Formula; Space group; System; Theory; Energy relative to the unstrained cell [meV/atom]; Mean in-plane stress, positive in tension [GPa]
Al5P4Sb; I-4; -1.5% biaxial strain parallel to (001); GFN1-xTB (tight binding); 3.039; -1.539